First-principles data

## zinc(II) oxide, silver–nitrogen defect pair (Ag_Zn–N_O), charge -1, spin 1/2, about C3v symmetry, nucleus: Zn with 1 N at 1.92 Å and 3 O at 1.99 to 2.02 Å, 1.92 Å from the atom with the most spin, mean of 3 alike
HSE06 results
remark: the isotropic part lacks core polarization
⁶⁷Zn isotropic hyperfine interaction A_iso: -19.8 MHz
axial hyperfine parameter b(⁶⁷Zn) (where A∥ = a + 2b): -1.84 MHz